Q: What does r2SCAN molecular dynamics give for the recoil ejection of Ga from the surface of β-Ga2O3(010), bare and reconstructed (T = 0 K, cell area A = 1.37 nm², E_recoil = 14.6 eV, outward and ⊥ surface, Ga bound to 4 substrate O atoms, height −0.29 Å relative to the topmost atom, single trajectory)?
A: The magnetic moment from the spin density inside the Ga's atomic spheres at a simulation time of 78.19 fs is 0.00 Bohr magnetons, the magnetic moment from the spin density inside the Ga's atomic spheres at a simulation time of 91.75 fs is 0.01 Bohr magnetons and the magnetic moment from the spin density inside the Ga's atomic spheres at a simulation time of 109.16 fs is 0.02 Bohr magnetons.